* BeCo2Fe (space group P4/mmm): r²SCAN bulk modulus K 187 GPa
* Rh2Te (space group I4/mmm): r²SCAN bulk modulus K 170 GPa
* ZnLu2BaO5 (space group Pnma): r²SCAN mean atomic volume 13.3 Å³ per atom
* Ta2YO5N (001) surface (space group Pna2_1): r²SCAN surface energy γ 1.43 J m⁻²
* W2SrO6 (space group C2/m): Boltzmann equation in r²SCAN+U relative contribution of phonon coherences to the lattice thermal conductivity at 300 K (BTE, r2SCAN+U) 5.00 %, mean fractional linewidth ⟨Γ/ω⟩ at T = 300 K from the r2SCAN+U phonon Boltzmann equation 2.10 %
* AgYO2 (space group I4_1/amd): r²SCAN formation enthalpy -2.39 eV atom⁻¹
* LaCO6N (space group P-6m2): r²SCAN+rVV10 volumetric mass density 4.15 g/cm^3, signed distance to the hull of all other phases (positive above) 24 meV atom⁻¹, cohesive energy Ec 5.52 eV atom⁻¹
* LiNiCr(PO4)2 (space group Cm): r²SCAN+U maximum local magnetic moment 2.41 μ_B, spontaneous magnetization 0.00 T, E(lowest non-FM order) − E(FM) -1 meV per magnetic atom
* Ga4In6Sc2Bi4O21 (space group Cm), wavelength: 633, thickness: 10: r²SCAN a* value -13, CIELAB b* -9, chroma C* 16, fraction of incident solar radiation absorbed by a flat surface 55 %, daylight transmittance at a film thickness of 10 nm 80 %, energy width of the hyperbolic regime 0.92 eV
* AgBS2 (space group I-42d): DD-RSH-CAM with spin-orbit coupling computed DD-RSH-CAM minimum direct gap minus fundamental gap 0.09 eV
* GdBiFe2O6 (space group P21/m): HSE06, on the structure from r²SCAN, of the electrons alone, at long wavelengths HSE06 birefringence 0.047, HSE06 refractive index 2.441
* BiRhHf (space group Pnma): Meep, on r²SCAN ER of the wire-grid polarizer (WGP) at 365 nm 33.6 dB, pass-axis transmittance of the wire grid at 365 nm 65 %
* Co2BeO4 (space group Fd-3m): r²SCAN+U volumetric mass density 5.60 g/cm^3, signed distance to the hull of all other phases (positive above) 14 meV atom⁻¹
* K8CsBr (space group R-3m): r²SCAN mean atomic volume 71.8 Å³ per atom
* Tc2WNb (110) surface (space group Fm-3m): r²SCAN work function Φ 4.62 eV
* SiB2S3 (space group Im-3): HSE computed band gap Eg 0.38 eV